Calculated properties

compound  space group  system  functional  remark  result
α-quartz SiO2  P3221  Na_i-Ge_Si, spin magnetic moments of 1 and 0 μB in charge states 0 and -1, respectively, metastable in charge state 0  HISS  it has rearranged away from the named sites; one charge is never the lowest (negative U); this method missed its lab check  (0/-) charge transition level above the VBM 4.75 eV; (0/-) charge transition level below the CBM 4.22 eV
gaseous SnH3(NEt2)  -  name: (diethylamido)trihydridotin  binary-encounter-Bethe (BEB) theory on G0W0 levels//ωB97X-D3(BJ)  not checked against measurements  total electron impact ionisation cross-section at 70 eV 19.7 Å²; total electron impact ionisation cross-section at 100 eV 18.9 Å²; total electron impact ionisation cross-section at 200 eV 14.6 Å²; total electron impact ionisation cross-section at 500 eV 8.37 Å²; total electron impact ionisation cross-section at 1000 eV 5.02 Å²
initially bare W(110), then modified (added O: 4.7 per nm²)  -  recoil ejection of WO from the surface, kick along the outward normal to the group WO as a whole with ligands that it shared with its neighbours, which has 10 W-W, 1 W-O and 2 O-W bonds to the surface and whose W lies 1.15 Å below the highest atom, 0.85 nm² cell at 0 K, one trajectory after a recoil of 16.07 eV, the departing fragment being the kicked atoms with any ligands that hung on them, less any that have broken away  r2SCAN molecular dynamics  -  rise of the leaving fragment at t = 14.51 fs 0.56 angstrom; rise of the leaving fragment at t = 29.15 fs 1.06 angstrom; rise of the leaving fragment at t = 44.85 fs 1.56 angstrom; rise of the leaving fragment at t = 62.08 fs 2.05 angstrom; rise of the leaving fragment at t = 80.08 fs 2.50 angstrom; rise of the leaving fragment at t = 104.08 fs 3.02 angstrom
rutile TiO2  -  Ni_Ti, μ_tot(q = -1) = 1 μB, μ_tot(q = -2) = 2 μB  r2SCAN + one-dimensional multiphonon theory with HSE06 coupling  the carrier changes its orbital on the way; depends on the cell's size; such values missed their lab check badly, and real capture can be far faster  electron capture cross-section σ_n at 300 K via direct multiphonon emission, defect charge q = -1 before capture 1.6e-16 cm²
a-InGaZnO4  -  reaction In-O + H2 → In-H + H-O of one molecule with one In-O bond, lowest value found among bonds of this type  PBE0-D3(BJ) on r2SCAN+rVV10 geometries  the same calculation in r2SCAN+rVV10 missed its lab check on reaction energies; a learned potential made the glass; the search is unsure in glasses with a metal; reducing the cations instead may be far more favourable; may be too high, as the bonds picked for it gave no value; includes a lasting rearrangement of the glass  product-state energy with the free molecule plus empty glass as the zero of energy (negative = more stable) -0.14 eV
dissociation of aqueous [Ta(H2PO4)2(OH)3(H2O)] into [Ta(HPO4)(H2PO4)(OH)3]⁻, H⁺ and H2O  -  ligand, in any protonation state: phosphate  PBE0-D3(BJ)/SMD//B3LYP-D4 with 12 explicit outer waters  the same calculation in ωB97M-V/SMD missed its lab check; the method's mean absolute error on like measurements is 2.2 log units  acid dissociation exponent at 25 °C 0.4
HfZrO4  Pc  Y on Zr's site next to a vacancy of O, polar orthorhombic phase, Hf and Zr in alternate (001) planes, charge +2, spin 1/2, on the O site with 1 Hf and 2 Zr at a mean 2.11 Å, about C1 symmetry, nucleus: O with 1 Zr at 2.13 Å, 2 Hf at 2.18 Å and 1 Y at 2.79 Å, 2.62 Å from the atom with the most spin  HSE  -  ¹⁷O Fermi contact term -8.28 MHz; electron–nuclear dipolar coupling constant T for ¹⁷O (A∥ = A_iso + 2T) -5.82 MHz; quadrupolar coupling constant χ of oxygen-17 -1.52 MHz; EFG asymmetry parameter η 0.79; integrated spin magnetization in the atom's Voronoi volume 0.032 electrons; N_s↑ − N_s↓ in the atom's PAW sphere 0.001 electrons
shorted Hf0.5Zr0.5O2-based FeCAP (Pca21 phase, (111) orientation) with Ir(111) electrodes  -  6 cation planes thick, ordered alloy, fcc Ir strained to fit the film, abrupt single-domain model, polarization counted from cubic fluorite, with 1/2 O removed and 1/2 N added for each outermost cation at its top interface, polarized toward the top interface  LDA on r2SCAN+rVV10 geometries  not checked against measurements  Φ_n(top interface) − Φ_n(stoichiometric top interface) -0.47 eV
TaC  Fm-3m  freestanding 0.76-nm-diameter nanowire oriented along the [100] direction, longitudinal transport at 300 K, one 18-atom Ta9C9 unit per period  RPBE on rescaled r2SCAN geometries  not checked against measurements  ballistic conductance at E − E_F = -0.2 eV 5.45 G₀; ballistic conductance at E − E_F = -0.1 eV 5.79 G₀; ballistic conductance at E − E_F = +0.1 eV 5.00 G₀; ballistic conductance at E − E_F = +0.2 eV 5.00 G₀
monoclinic ZrO2  P21/c  Cl on O's site next to Nb on Zr's site, in its lowest form at each charge  HSE  the supercell may bias an open shell's anisotropy; not checked against measurements  linear strain dependence of the formation energy under in-plane biaxial tension on (001), defect charge -1, Fermi level pinned at the valence band edge -244 meV/%; dE_f/dε (uniaxial stress ∥ [100], tensile ε > 0, q = -1, E_F = E_VBM) -57 meV/%
rutile SnO2  P42/mnm  S_O, charge +1, spin 1/2, about C2v symmetry, nucleus: Sn with 6 O at 2.06 to 2.10 Å, 3.75 Å from the atom with the most spin, mean of 2 alike  HSE  this charge is never the stable one; the isotropic part lacks core polarization  A(¹¹⁹Sn) principal value (smallest in magnitude) 15.2 MHz; principal ¹¹⁹Sn hyperfine coupling constant of intermediate magnitude 15.9 MHz; largest-magnitude principal value of the ¹¹⁹Sn hyperfine tensor 16.4 MHz
reaction Cu(Me-amd)* → Cu(CH3NC(CH3)NCH2)* + H* on Al-terminated θ-CuAl2(001) precovered with 6.2 C2H5 per nm²  -  1.46 nm² cell, Me-amd: N,N'-dimethylacetamidinate  RPBE//rev-vdW-DF2  the surface itself rearranges; the layer rearranges into a higher form than its reference, and a lower one may exist; the layer has a lower arrangement that the search missed; the reactant is unbound in this method, so this means little  barrier height from the adsorbed reactant to the transition state 1.70 eV
NO occupying one S site in an unsupported 1T-phase HfS2 monolayer  -  -  r2SCAN+rVV10  not checked against measurements  formation energy when neutral (from N2 gas, O2 gas and α-S) -0.87 eV
gaseous Mo(CF3)F5  -  name: pentafluoro(trifluoromethyl)molybdenum  G0W0@ωB97X-D3(BJ)//ωB97X-D3(BJ)  not checked against measurements  E_B of occupied level 13 (numbered from the HOMO, degenerate levels grouped) 24.1 eV; E_B of occupied level 14 (numbered from the HOMO, degenerate levels grouped) 37.0 eV; E_B of occupied level 15 (numbered from the HOMO, degenerate levels grouped) 37.9 eV; E_B of occupied level 16 (numbered from the HOMO, degenerate levels grouped) 38.9 eV
ScAl7N8  Cm  Ag_Al, chemically ordered alloy, 2a site, 4 N neighbors, mean bond length 1.91 Å  HSE  -  emission FWHM at 300 K for electron capture in charge state -1 0.52 eV
surface reaction CHCCHCHCC(ads) + O(ads) → CCCHCHCC(ads) + OH(ads) on Rh(100)  -  -  harmonic transition-state theory on r2SCAN+rVV10//rev-vdW-DF2  the same calculation in rev-vdW-DF2 missed its lab check on barriers  lg(k_f/s⁻¹) at 200 °C, site-normalised, unit coverages -1.6; lg(k_f/s⁻¹) at 300 °C, site-normalised, unit coverages 0.9; lg(k_f/s⁻¹) at 400 °C, site-normalised, unit coverages 2.7; log10 of the reverse rate constant in s⁻¹ at 300 °C, per site at unit coverages 1.3
monoclinic HfO2  -  Zr_Hf-Sr_Hf, charge -2, atom: O with 1 Zr at 1.94 Å, 1 Hf at 2.04 Å and 1 Sr at 2.29 Å, 1.9 Å from the defect  r²SCAN  -  net Bader charge on O in the ground state -1.28 e; O Bader charge variation ΔQ with respect to the perfect lattice 0.01 e
H-Ge(111) surface with each top Ge atom singly terminated  -  etch step (*Ge)SiH2Cl + HF(g) → *GeH + SiH2ClF(g) (HF breaking the last Si-Ge back bond), 1.25 nm² slab model  rev-vdW-DF2//r2SCAN+rVV10  not checked against measurements  adsorption energy E_ads before reaction (negative = exothermic) -0.23 eV; overall reaction energy (isolated reactants to isolated products) -0.82 eV; ΔE (separated reactants → adsorbed products) -1.01 eV; desorption energy of the gas-phase product 0.20 eV
interstitial H near the interface of HfSiO4 on Si(001)  -  0.2 Å into the amorphous HfSiO4 from interface 1, the upper (001) face of Si against HfSiO4, bonded to 1 Si at charge +1, bonded to 1 Si at charge -1  HSE  one site in one model; its rebonding leaves an atom further out short of a bond; this method missed its lab check  Fermi contact coupling of 29Si at the atom carrying the most spin, charge state 0 -381.0 MHz
β-ZrF4 (-111) surface  -  ligand transfer F* + SiCl2(CH3)2 → Cl* + SiFCl(CH3)2, which hands Cl to a top Zr atom (originally bonded to 6 F), A = 1.80 nm² per surface cell  ωB97M-V//r2SCAN+rVV10  r2SCAN+rVV10 missed its lab check on barriers; the barrier may be largely the molecule's release from another site  forward activation barrier starting from the adsorbed reactant 1.06 eV; transition state energy with respect to the separated reactants 0.34 eV; transition-state energy relative to the adsorbed products 1.05 eV; effective activation energy E_a,eff (largest uphill climb from any state to a later one, desorption included) 1.06 eV
a regular Si-Si bond near the interface of SiO2 on relaxed Si0.25Ge0.75(001)  -  0.7 Å into the Si0.25Ge0.75 from interface 2, total charge 0, reaction: Si-Si + NH3 → Si-NH2 + H-Si  HISS + transition-state theory with a kT/h prefactor  one path at one site in one model; an end point may not be fully relaxed; more than one step, with one saddle converged; not checked against measurements  log10(k_rev/s⁻¹) with zero-point energy correction at 125 °C -16.5; log10(k_rev/s⁻¹) with zero-point energy correction at 400 °C -4.2
ZnO  -  Mg_Zn-Ag_Zn, charge -1, atom: O with 1 Mg at 1.91 Å, 2 Zn at 1.91 Å and 1 Ag at 2.28 Å, 1.9 Å from the defect  r²SCAN  -  net Bader charge on O in the ground state -1.33 e; O Bader charge variation ΔQ with respect to the perfect lattice -0.06 e
amorphous indium gallium zinc oxide with an atomic ratio of In:Ga:Zn = 1:1:2  -  In atom (neighbours O at 2.14, 2.16, 2.19, 2.24 and 2.46 Å; H at 1.87 Å; nearest metal Zn at 2.97 Å; 1.87 Å from the defect) at an O vacancy holding one H (charge 0; as H on metal; the missing O was bonded to 3 In and 1 Zn; nearest metals Zn at 1.9 Å, In at 2.0 Å, In at 2.3 Å, In at 2.6 Å and Zn at 3.7 Å)  LAK on r2SCAN geometries  not checked against measurements; a learned potential made the glass; it may ionize in a larger cell; the isotropic part lacks core polarization; this form is never the stable one in HSE06  ¹¹⁵In isotropic hyperfine coupling constant 1098 MHz; ¹¹⁵In A-tensor principal value (smallest by absolute value) 1065 MHz; ¹¹⁵In hyperfine coupling tensor principal component (intermediate in magnitude) 1067 MHz; largest-magnitude eigenvalue of the In-115 hyperfine matrix 1163 MHz
4H-SiC  -  Ir_i, 4H polytype, charge 0, spin 1/2, about C1 symmetry, nucleus: Ir with 3 C at 1.93 to 2.15 Å and 5 Si at 2.14 to 2.60 Å, part of the defect, 1.93 Å from the atom with the most spin  DD-PBE0 on HSE06 geometries  transition-metal guests' couplings missed their lab check; the orbital term is left out, and may be large; the isotropic part lacks core polarization  anisotropic ¹⁹³Ir hyperfine constant b (A∥ = a + 2b) -10.5 MHz
ZnF2(110) surface with one added formula unit of ZnF2  -  ligand transfer F* + Al(CH3)3 → CH3* + AlF(CH3)2, which hands CH3 to the added Zn atom (originally bonded to 5 F), A = 1.65 nm² per surface cell  r2SCAN+rVV10  not checked against measurements  E_ads before reaction (negative = bound) -2.16 eV
TaN  P-62m  Cu on Ta's site, the lowest of the inequivalent sites  r²SCAN  not checked against measurements; may not be converged with the cell's size  dissolution energy of Cu with elemental bulk Cu and Ta as reference states 3.56 eV
AlN(0001) carrying 3 F per 4 outermost Al  -  recoil ejection of AlF from the surface, outward-normal kick to the whole AlF group incl. shared ligands, 3 Al-N, 1 Al-F and 1 F-Al bonds to the surface, Al 1.69 Å below the highest atom, 1.00 nm² cell, 0 K  RPBE on r2SCAN geometries  not checked against measurements  unrelaxed removal energy of neutral AlF (all atoms fixed) 10.03 eV
ZnEt2 adsorbed on β-Si3N4(0001) with 6.0 Cl and 6.0 NH per nm²  -  molecularly adsorbed at 0.67 per nm²  r2SCAN+rVV10  at best metastable, as a reacted form is lower in r2SCAN+rVV10  slab deformation energy 0.00 eV; E(adsorbate in adsorbed geometry) − E(relaxed free adsorbate) 0.01 eV; interaction energy of the deformed adsorbate and surface -0.43 eV; change in nonlocal dispersion energy on adsorption -0.30 eV
substitutionally Ta-doped HfS2 (P-3m1, 4.17% of Hf sites, 6.2×10²⁰ cm⁻³)  -  bulk layered host, neutral dopants in periodic supercell geometry, lattice held at undoped r2SCAN+rVV10 values, site sym. -3m, w/o SOC  LAK on r2SCAN+rVV10 geometries  not checked against measurements; another form is close in energy, and other methods may prefer it  mean energy of the majority-spin Ta d level in the conduction band above the valence band edge 1.75 eV; low-energy edge of the majority-spin tantalum d level in the conduction band, referenced to the valence band top 1.65 eV; top of the spin-majority Ta d-derived band in the CB, measured from the VBM 1.81 eV; fractional occupation of the majority-spin Ta d level in the CB 0.0 %; localisation on the Ta atom of the majority-spin Ta d band in the conduction band 35 %
SiH2Cl2* → SiH2Cl* + Cl* over Si-terminated TaSi2(10-12) in the presence of 7.9 CH3O per nm²  -  lateral cell area: 1.53 nm²  harmonic transition-state theory on r2SCAN+rVV10//rev-vdW-DF2  the same calculation in rev-vdW-DF2 missed its lab check on clean surfaces' barriers; the layer has a lower arrangement that the search missed; the saddle has no imaginary mode on a rigid slab; the surface itself rearranges; counts from the reactant's rearranged layer; the top may be too high, as its layer is in a higher form than the reactant's; the search may have missed a lower arrangement of the layer; may include a further rebuilding of the surface; a lower path, on which other bonds change too, may exist; the barrier may be too low, as DFT didn't follow the whole path  log₁₀ of the reaction probability per gas-surface collision at 300 °C, without blocking by the layer -10.4
amorphous In-Zn oxide (In:Zn = 1:3)  -  O atom (bonded to 3 In and 1 Zn; 2.89 Å from the defect) at an O vacancy with one H 2.5 Å away (charge -1; as H on metal; the missing O was bonded to 1 In and 3 Zn; the metals nearest to the vacant site are Zn at 1.5 Å, Zn at 1.7 Å, In at 2.1 Å, Zn at 2.1 Å and Zn at 3.1 Å)  r²SCAN  such values missed their lab check; a learned potential made the glass; it may ionize in a larger cell; metals trap two of the electrons, and in HSE06 such forms are almost never as stable as charge +1  nuclear quadrupole coupling constant C_Q of ¹⁷O -2.72 MHz; EFG asymmetry parameter η 0.50
reaction Ni(Me-amd)2(g) → Ni(s) + 2 C2H4(g) + 4 HCN(g) + 3 H2(g)  -  Me-amd: N,N'-dimethylacetamidinate  RPBE//rev-vdW-DF2  this method missed its lab check, putting depositions too far uphill  ΔE_rxn (electronic) 5.56 eV; free energy change of the reaction at 200 °C, 1 bar of each gas -1.02 eV; free energy change of the reaction at 300 °C, 1 bar of each gas -2.16 eV; free energy change of the reaction at 400 °C, 1 bar of each gas -3.30 eV